{"compound": "tetragonal Zn3P2", "system": "-1% (001) biaxial strain", "method": "DFT-PBEsol", "perpendicular strain ε⊥ along the (001) normal [%]": 1.039}
{"compound": "MnFe6Co", "space_group": "P4/mmm", "system": "-1% (001) biaxial strain", "method": "DFT-PBE", "perpendicular strain ε⊥ along the (001) normal [%]": 1.143}
{"compound": "Mg2Co3Ni3C2", "space_group": "P-4m2", "system": "+1.5% biaxial strain in the (001) plane", "method": "DFT (LDA)", "perpendicular strain ε⊥ along the (001) normal [%]": -0.820}
{"compound": "Sr3HfTi2O9", "space_group": "P4/mmm", "system": "+2% (001) biaxial strain", "method": "DFT-PBE", "perpendicular strain ε⊥ along the (001) normal [%]": -0.978}
{"compound": "Co2SiO4", "space_group": "Fd-3m", "system": "-3% biaxial strain in the (001) plane", "method": "DFT-PBE", "remark": "doubtful", "perpendicular strain ε⊥ along the (001) normal [%]": 2.902}
{"compound": "LaAgTi2O6", "space_group": "P4/mmm", "system": "+3.6% (001) biaxial strain", "method": "DFT-PBE", "perpendicular strain ε⊥ along the (001) normal [%]": -2.668}
{"compound": "CoNiSi4", "space_group": "P4/mmm", "system": "+2% (001) biaxial strain", "method": "DFT-PBEsol", "perpendicular strain ε⊥ along the (001) normal [%]": -2.248}
{"compound": "K2MgH4", "space_group": "I4/mmm", "system": "+2.4% (001) biaxial strain", "method": "DFT-PBEsol", "perpendicular strain ε⊥ along the (001) normal [%]": -1.232}
{"compound": "LaNiSi", "space_group": "I4_1md", "system": "-3% (001) biaxial strain", "method": "DFT (r2SCAN)", "perpendicular strain ε⊥ along the (001) normal [%]": 2.932}
{"compound": "α-WO3", "space_group": "P4/nmm", "system": "-0.75% (001) biaxial strain", "method": "DFT-PBEsol", "perpendicular strain ε⊥ along the (001) normal [%]": 0.686}
{"compound": "Ba2Ti2Co2As4O", "space_group": "I4/mmm", "system": "+1.2% biaxial strain in the (001) plane", "method": "DFT-PBE", "perpendicular strain ε⊥ along the (001) normal [%]": -1.282}
{"compound": "Hf3NbO8", "space_group": "P-4m2", "system": "+1% biaxial strain in the (001) plane", "method": "DFT-PBE", "perpendicular strain ε⊥ along the (001) normal [%]": -0.457}
{"compound": "GeTiO4", "space_group": "P-42_1m", "system": "-1.6% (001) biaxial strain", "method": "DFT-PBE", "perpendicular strain ε⊥ along the (001) normal [%]": 1.143}
{"compound": "SrCaCu2O4", "space_group": "I4/mmm", "system": "+1% biaxial strain in the (001) plane", "method": "DFT-PBE", "remark": "doubtful", "perpendicular strain ε⊥ along the (001) normal [%]": -0.406}
{"compound": "Pb2TiSnO6", "space_group": "P4mm", "system": "-1% biaxial strain in the (001) plane", "method": "DFT-PBEsol", "perpendicular strain ε⊥ along the (001) normal [%]": 2.064}
{"compound": "NiWNb2Mo4", "space_group": "P4/mmm", "system": "+0.5% (001) biaxial strain", "method": "DFT-PBE", "perpendicular strain ε⊥ along the (001) normal [%]": -0.471}
{"compound": "Al3As2Sb", "space_group": "I-4m2", "system": "+2% biaxial strain in the (001) plane", "method": "DFT-PBE", "perpendicular strain ε⊥ along the (001) normal [%]": -1.952}
{"compound": "GaAl4P5", "space_group": "I-4m2", "system": "+0.5% biaxial strain in the (001) plane", "method": "DFT-PBE", "perpendicular strain ε⊥ along the (001) normal [%]": -0.477}
{"compound": "TiV4Si3", "space_group": "I4/mcm", "system": "-1.2% (001) biaxial strain", "method": "DFT (r2SCAN)", "perpendicular strain ε⊥ along the (001) normal [%]": 0.871}
{"compound": "KLaRu2O6", "space_group": "I-42m", "system": "+0.75% biaxial strain in the (001) plane", "method": "DFT (r2SCAN)", "perpendicular strain ε⊥ along the (001) normal [%]": -0.524}
{"compound": "β-CuSe", "system": "-1.6% (001) biaxial strain", "method": "DFT-PBEsol", "remark": "doubtful", "perpendicular strain ε⊥ along the (001) normal [%]": 0.828}
{"compound": "MgCr2O4", "space_group": "I4_1/amd", "system": "+2% (001) biaxial strain", "method": "DFT (r2SCAN)", "perpendicular strain ε⊥ along the (001) normal [%]": -2.745}
{"compound": "In3Al2P5", "space_group": "I-4m2", "system": "+2% (001) biaxial strain", "method": "DFT-PBEsol", "perpendicular strain ε⊥ along the (001) normal [%]": -2.274}
{"compound": "GaBP2", "space_group": "P-4m2", "system": "-3% (001) biaxial strain", "method": "DFT-PBEsol", "perpendicular strain ε⊥ along the (001) normal [%]": 1.908}